First-principles data

Q: What does r2SCAN meta-GGA give for TiGeSiO6 (P2)?
A: The length of lattice vector a is 5.276 angstrom, the lattice parameter b is 5.931 angstrom, the unit-cell edge length c is 5.422 angstrom, the volumetric mass density is 2.713 g/cm³, the mean nearest-neighbour distance is 1.676 angstrom and the conventional unit-cell parameter β is 118.1 deg.

Task: estimate the DFT (PBEsol) result for CoIrRuW (Pmmm) (+1.5% uniaxial strain along [100], other dimensions held).
Answer: frequency of the lowest Γ-point optical mode (negative values denote imaginary frequencies) 92.82 1/cm

Task: estimate the mBJ result for PbAg2GeO4 (Ama2).
Answer: harmonic average of the effective mass of holes over crystal directions 2.488 m₀

Task: estimate the rev-vdW-DF2 result for Sn2AsBr (Amm2) (+3% uniaxial strain along [100], other dimensions held).
Answer: energy difference ΔE with respect to the unstrained lattice 3.995 meV per atom and uniaxial stress (tension positive) 1.651 GPa

Q: What does HSE06+D3(BJ) give for CeC3O6H3 (R3m)?
A: The magnetic moment is 0.08 μB per atom.

Task: estimate the optB88-vdW result for AlCu2Ir (R3m) (on the lattice of AgCu2Al).
Answer: theoretical VBM–CBM gap 0.00 eV

Task: estimate the rigid-ion Morse (force field) result for Al2CoO4 (Fd-3m) (-3.6% uniaxial strain along [110]).
Answer: energy difference ΔE with respect to the unstrained lattice 9.613 meV per atom and uniaxial stress (tension positive) -9.386 GPa

Q: What does revPBE give for PbBa (Cmcm)?
A: The theoretical VBM–CBM gap is 0.00 eV.

Q: What does PET-OMAD-S+D3(BJ) (machine-learned potential) give for an ultrathin sheet of GaAsP2 (-0.75% uniaxial strain along a shortest lattice vector)?
A: The energy difference ΔE with respect to the unstrained lattice is 0.525 meV per atom and the 2D uniaxial stress σ (positive in tension) is -0.615 N/m.

Q: What does r2SCAN meta-GGA give for Hf2SnO6 (P-3m1) (remark: doubtful: it includes the strain energy of another functional's geometry)?
A: The formation energy per atom is -3.10 eV atom⁻¹.

Q: What does DFT-LDA give for ThCr2Si2-type Ir2YSi2 (at 9 GPa)?
A: The frequency of the lowest Γ-point optical mode (negative values denote imaginary frequencies) is 120.4 1/cm.

Task: estimate the PBEsol+D3(BJ) result for AlGa2In3P6 (Cm).
Answer: harmonic average of the effective mass of holes over crystal directions 0.212 m₀

Task: estimate the PBE+D3(BJ) result for PbSiP2 (P3m1) (+0.8% biaxial strain in the (0001) plane).
Answer: theoretical VBM–CBM gap 0.22 eV

Q: What does r²SCAN+rVV10 give for an ultrathin sheet of GeBiSbTe4 (+1% biaxial strain in its plane) (remark: doubtful)?
A: The electron affinity (EA) is 4.48 eV.

Task: estimate the SevenNet-l3i5 (machine-learned potential) result for TiSiC2 (P6_3mc).
Answer: frequency of the lowest Γ-point optical mode (negative values denote imaginary frequencies) 87.63 1/cm

Task: estimate the DFT (PBE) result for WTiCN (P-3m1) (+0.75% biaxial strain in the (0001) plane).
Answer: DOS(EF) 0.683 states/eV per atom

Q: What does PET-MAD-S 1.6 (machine-learned potential) give for RuZrSi2 (Pmc2_1)?
A: The atomic volume is 15.8 Å³/atom.

Q: What does PET-MAD-S 1.6 (machine-learned potential) give for Ag5CuSb2 (Pm)?
A: The atomic volume is 18.7 Å³/atom.

Q: What does optB88-vdW give for GePb2C2 (R3m) (remark: doubtful: it includes the strain energy of another functional's geometry)?
A: The formation energy per atom is 0.79 eV atom⁻¹.

Q: What does DFT (PBE) give for CoFe2Mn (C2/m) (-3.6% uniaxial strain along [100])?
A: The atomic volume is 11.2 Å³/atom.

Q: What does rev-vdW-DF2 give for Ge2As2Te5 (P-3m1) (-3% biaxial strain in the (0001) plane)?
A: The energy difference ΔE with respect to the unstrained lattice is 14.47 meV per atom and the mean biaxial stress (tension positive) is -2.904 GPa.

Q: What does DFT (PBEsol) give for Li3Ag2F5 (I4/mmm) (at 3 GPa) (remark: doubtful)?
A: The average DOS within approximately ±0.2 eV of the Fermi level is 0.225 states/eV per atom.

Q: What does DFT (PBEsol) give for Al5GaN6 (Pm)?
A: The volumetric mass density is 3.759 g/cm³, the mean nearest-neighbour distance is 1.896 angstrom, the length of lattice vector a is 5.383 angstrom, the lattice parameter b is 3.111 angstrom, the unit-cell edge length c is 7.616 angstrom and the conventional unit-cell parameter β is 90.05 deg.

Task: estimate the DFT (PBE) result for TiZrN2 (P4/mmm) (+2.4% biaxial strain in the (001) plane).
Answer: average DOS within approximately ±0.2 eV of the Fermi level 0.451 states/eV per atom, mean Fermi speed 6.840 10⁵ m/s, energy difference ΔE with respect to the unstrained lattice 19.80 meV per atom and mean biaxial stress (tension positive) 11.91 GPa